Calculated properties

DFT (r2SCAN) run on Pt2Rh3O7 (P3, no. 143) finished: ρ = 10.00 g cm⁻³, formation energy ΔE_cp relative to the most competing phases = 97 meV atom⁻¹, cohesive energy (E_coh) = 4.67 eV/atom, density of states at the Fermi level = 0.12 per eV per atom
r²SCAN+U run on TiIrF5 (P-1, no. 2) finished: ρ = 5.52 g cm⁻³, formation energy ΔE_cp relative to the most competing phases = 74 meV atom⁻¹
rev-vdW-DF2 run on La3CuS5 (P63cm) finished: ρ = 5.23 g cm⁻³, formation energy ΔE_cp relative to the most competing phases = 25 meV atom⁻¹
DFT (r2SCAN) run on BaHfTe2 (Cmcm, no. 63) finished: ρ = 6.32 g cm⁻³, formation energy ΔE_cp relative to the most competing phases = 86 meV atom⁻¹, cohesive energy (E_coh) = 4.61 eV/atom